When the reaction COH* → OH* + C* on Si-terminated NbSi2(10-12) is calculated with rev-vdW-DF2 (remark: this method missed its lab check), the reaction barrier measured from the adsorbed reactant is 0.61 eV.
When CNH2(ads) on NiSi(111) with Ni/Si termination is calculated with RPBE//rev-vdW-DF2 (remark: the same calculation in rev-vdW-DF2 missed its lab check), the formation energy E_f with respect to gaseous CH4, NH3 and H2 is 2.16 eV.
We ran PBEsol ΔSCF on r2SCAN+rVV10 geometries on a C atom (bonded to F and 2 C, and to Zn of the surface) of intact adsorbed hexafluorobutadiene on bare a-InGaZnO4 (coverage 0.86 per nm²) (remark: its lab check passed, but had no case like this; one small patch, and a learned potential made the glass; a bond of the surface opens) and found that its C 1s binding energy (referenced to the vacuum level of the adsorbate-free surface, calibrated to one measured line) is 292.06 eV.
We ran LAK + Boltzmann transport on fcc Cu(111) roughened by 0.25 monolayer of its own atoms on random lattice sites (mean of 2 samples, 89 Å² surface cell) (remark: the same calculation in r2SCAN missed its lab check) and found that its drift-momentum loss fraction 1 − p on electron scattering (specular = 0) is 0.534 and its resistivity size-effect coefficient per surface, Δρ × t, thick-film limit is 6.27 μΩ cm nm.
We ran r2SCAN+rVV10 on a free-standing slab model of the (011) surface of polar orthorhombic Pmn2_1 HfO2 containing 5 cation layers (indexed on a 3.4 × 5.1 × 3.8 Å cell, with 2 H2O taken up on each face per 43 Å² cell, faces named by its polarization as cut) (remark: not checked against measurements; the film left that phase as it relaxed, and what it became depends on the search) and found that its interlayer relaxation between cation layers 1 and 2 relative to the bulk (numbered from the positive polar surface) is 3.1 %, its interlayer relaxation between cation layers 2 and 3 relative to the bulk (numbered from the positive polar surface) is 3.5 %, its interlayer relaxation between cation layers 3 and 4 relative to the bulk (numbered from the positive polar surface) is 3.3 % and its interlayer relaxation between cation layers 4 and 5 relative to the bulk (numbered from the positive polar surface) is 2.9 %.
We ran r2SCAN+rVV10 on monoclinic (P21/c) ZrO2 with Sc on 12.5% of the cation sites and Ta on 12.5% of the cation sites (stress-free, one quasi-random Zr24Sc4Ta4O64 cell) and found that its effective coordination number of O is 3.4 and its mean O bond length is 2.125 angstrom.
When an N vacancy near the interface of pseudomorphic Al0.25Ga0.75N on GaN(0001) (4.1 Å into the Al0.25Ga0.75N from interface 2, the N face, (000-1), of GaN against Al0.25Ga0.75N, at a site bonded to 1 Al + 3 Ga) is calculated with HSE06 (remark: one site in one model; this method missed its lab check), the vertical trap level above EV of GaN, charge state +1 → 0 is 3.71 eV, the structural relaxation energy after vertical charging, q = +1 to q = 0 is 0.62 eV, the vertical trap level above EV of GaN, charge state 0 → +1 is 2.24 eV, the structural relaxation energy after vertical charging, q = 0 to q = +1 is 0.84 eV and the offset ΔQ of the potential energy minima in the configuration coordinate diagram, +1/0 is 2.9 amu^½ Å.
When clean beta-phase Si3N4(0001) substrate after H2O adsorption (coverage 0.67 per nm², intact) is calculated with r2SCAN+rVV10 (remark: not checked against measurements; the search probably missed a loosely bound state; the surface is metastable, as it has a lower form; at best metastable, as a reacted form is lower in r2SCAN+rVV10), the E_slab+ads − E_slab − E_ads,free is 1.15 eV.
When a neutral N atom interacting with a neutral Na atom in vacuum (lowest electronic state found, relative to the separate atoms) is calculated with scalar-relativistic r2SCAN (remark: not checked against measurements), the interatomic potential energy U(r) at r = 1.3 Å is 6.913 eV, the interatomic potential energy U(r) at r = 1.4 Å is 4.586 eV, the interatomic potential energy U(r) at r = 1.5 Å is 2.526 eV, the interatomic potential energy U(r) at r = 1.6 Å is 1.164 eV, the interatomic potential energy U(r) at r = 1.8 Å is -0.225 eV and the interatomic potential energy U(r) at r = 2 Å is -0.873 eV.
When N solute at the (10-13)[1-210] STGB in hcp Ru (interstitial, 1.5 solute atoms per nm²) is calculated with LAK + Landauer transport (remark: the same calculation in r2SCAN missed its lab check on pure metals' clean boundaries; may not be converged), the RA_doped − RA_clean is 0.043 fΩ m², the Sharvin-corrected specific resistance is 0.362 fΩ m², the average electron reflection coefficient is 39.0 % and the Landauer conductance per unit area is 1.080 ×10¹⁵ S/m².
When a stack of MoSe2, WSe2 and WSe2 (bottom to top) in AbA BcB CbC stacking (sites lettered from the bottom, anions in capitals, strained to a common lattice) is calculated with LDA (remark: not checked against measurements), the vertical distance between the adjacent surface atomic planes of layers 1 and 2, counted from the bottom is 3.066 angstrom and the vertical distance between the adjacent surface atomic planes of layers 2 and 3, counted from the bottom is 3.066 angstrom.
When an O vacancy with added 2 H near the interface of orthorhombic Hf0.5Zr0.5O2(100) on amorphous SiO2 (0.3 Å into the orthorhombic Hf0.5Zr0.5O2 from interface 1) is calculated with HISS (remark: one site in one model; the passivant doesn't stay bonded at the defect; not checked against measurements), the passivation reaction energy (negative if exothermic) exchanging atoms with H2 molecules (Fermi level at mid-gap of orthorhombic Hf0.5Zr0.5O2) is -0.86 eV.
We ran r2SCAN molecular dynamics on one impact of a neutral 5 eV Ar atom on graphite(0001) (incident at 45° from the normal, on a line that passes 1.47 Å from C at the top and 0.92 Å from C at the top, slab at 0 K) (remark: not checked against measurements; one trajectory, not a mean) and found that its off-normal exit angle of the reflected Ar projectile is 59 deg and its angle between the incoming and outgoing velocity vectors of the reflected argon is 76 deg.
When the adsorbate cyclo[C(CH2CH3)CH2CH2CH2CH2] on a CoAl(110) slab with Al and Co both in the terminating layer is calculated with r2SCAN+rVV10//rev-vdW-DF2 (remark: the same calculation in rev-vdW-DF2 missed its lab check; some starts fell apart, so it may be short-lived; the slab's lower magnetic state isn't used), the formation energy relative to CH4(g) and H2(g) is 5.58 eV.
We ran RPBE on r2SCAN geometries on Hf substituting for Al at the (111) coherent twin boundary in Al3Sc (Pm-3m, no. 221) (remark: not checked against measurements) and found that its E_seg at the site nearest the fault plane, negative for binding is 0.046 eV and its segregation energy at the lowest-energy site near the fault (negative = bound) is -0.081 eV.
We ran r2SCAN with semicore states on an O atom (bonded to 3 In and 1 Zn at 2.02 to 2.27 Å) in amorphous InGaZnO_x (In/Ga/Zn molar ratio 3/1/2) (defect-free, quenched sample 5) (remark: such values missed their lab check; a learned potential made the glass) and found that its ¹⁷O C_Q is -1.06 MHz.